Simulation summary

Within PBE0, magnesium tin sulfide (MgSnS2) [#186] is found to have a calculated smallest direct gap of 3.087 eV.

AsIn2S3Sc [#8] was studied in r²SCAN, where its electron effective mass equals 0.21 electron masses.

I4Rb2Se [#139] was studied in optB88-vdW, where its bulk modulus equals 11 GPa.

Within GGA-PBEsol, intermetallic HfAu [#51] is found to have a calculated band gap of 0.00 eV.

GeSi3 [P-4m2] (+2.4% uniaxial strain along [100]) was studied in r²SCAN, where its volume equals 21.0 Å³ per atom.

FLaSe [#187] was studied in PET-OMAD-S (machine-learned potential), where its bulk modulus equals 63 GPa.

Within PET-OMAD-S (machine-learned potential), rubidium cesium palladium carbide (RbCsPdC2) [#156] is found to have a shear modulus (Hill average) of 14.50 GPa, a Young's modulus (Hill average) of 37.86 GPa, an elastic constant C11 of 32.44 GPa, an elastic constant C12 of 16.74 GPa, an elastic constant C13 of 12.05 GPa and an elastic constant C33 of 222.0 GPa.

Ge3Pt4SiTi4 [#25] was studied in WC (remark: doubtful: it includes the strain energy of another functional's geometry), where its formation energy equals -0.89 eV per atom.

MgVI4 [R-3m] (+2.4% uniaxial strain along [11-20]) was studied in HSE06+D3(BJ) (remark: without LO-TO splitting), where its highest zone-center phonon equals 289 cm⁻¹.

Within MACE-MPA-0+D3(BJ) (machine-learned potential), K2NiF4-type Ca2O4Si (uniaxial strain ε = +0.8% along [110]) is found to have an energy relative to the unstrained cell of 0.643 meV/atom and a uniaxial stress, positive in tension of 2.391 GPa.

Within vdW-DF-cx, CuAu-ordered CuAlSe2 [P-4m2] (-0.8% uniaxial strain along [110]) is found to have an energy relative to the unstrained cell of 0.194 meV/atom and a uniaxial stress, positive in tension of -0.348 GPa.

Within HSE, LiSrSb [P4/nmm] is found to have a calculated smallest direct gap of 1.281 eV.

manganese nitride (Mn6N) [#162] (-0.8% (0001) biaxial strain) was studied in r2SCAN+rVV10, where its volume equals 9.6 Å³ per atom.

Within OFR2, beryllium zinc selenide (BeZnSe2) [#156] (uniaxial strain ε = -4.5% along [0001]) is found to have an energy relative to the unstrained cell of 17.88 meV/atom and a uniaxial stress, positive in tension of -6.524 GPa.

kesterite Cu2GeSe4Zn was studied in HLE17, where its hole mass (harmonic mean over directions) equals 0.279 m_e.

Within r2SCAN+rVV10, F6NiPRb [#143] is found to have a volume of 15.8 Å³ per atom.

Within HSE, Br5Cs2MoO [#107] is found to have a largest spin moment on one atom of 0.480 μB.

Within r²SCAN, Al3NPAs [Imm2] (at 7.5 GPa) is found to have a volume of 16.0 Å³ per atom.

Within PET-OMat-S (machine-learned potential), rubidium magnesium thallium fluoride (RbMgTlF4) [#107] (-2.4% (001) biaxial strain) is found to have a volume of 16.8 Å³ per atom.

Within PBEsol+SOC, GaHNaSb [#156] is found to have a calculated smallest direct gap of 0.778 eV.

Mg2Ga2O5 [R3m] was studied in r²SCAN, where its formation energy equals -2.39 eV per atom.

Within GGA-PBEsol, Ga3Ge2O14SbSr3 [#150] (+3% (0001) biaxial strain) is found to have a lowest optical phonon at the zone centre (negative if imaginary) of 29.64 cm⁻¹, a mean electronic relative permittivity of 3.525, a long-wavelength refractive index (mean over directions) of 1.878 and a birefringence (extraordinary less ordinary index) of 0.001.

MgNbPd6 [P4/mmm] was studied in r²SCAN, where its phonon-limited resistivity at 300 K equals 15.9 μΩ cm.

Within r²SCAN, intermetallic Ag2Al [#63] is found to have a volume of 16.4 Å³ per atom.